[r2SCAN] Bi₂SeS₂ (space group #62): total (electronic + ionic) dielectric constant = 60
[r²SCAN+D3(BJ)-ATM] K₂O₆BrCl (space group #160): total (electronic + ionic) dielectric constant = 6
[PBE] ZrP2S6 (space group P42/m): total (electronic + ionic) dielectric constant = 9
[PBE] cubic MgRbF₃: total (electronic + ionic) dielectric constant = 7